Computed values

At the DFT (r2SCAN) level, AlGaN2 (space group P4/mmm, #123) (3 GPa) shows a lattice constant a of 2.913 angstrom, a length of lattice vector c of 4.124 angstrom, a density of 5.917 g cm⁻³, an average nearest-neighbour interatomic distance of 2.060 angstrom, a shortest N–X distance (X in the first shell) of 2.060 angstrom and a distance from nitrogen to the furthest atom in its first coordination sphere of 2.062 angstrom. At the DFT-PBEsol level, Rh5Zn (space group Cmmm, #65) (remark: without LO-TO splitting) shows a highest-frequency Γ mode without LO–TO splitting of 238 1/cm. According to BLYP, Al3Cu (space group C2/m, #12) has a mean atomic volume of 16.0 A^3/atom. According to GW (G₀W₀@r2SCAN), AlAs2Ga2P (space group Imm2, #44) has a calculated band-gap energy of 2.00 eV.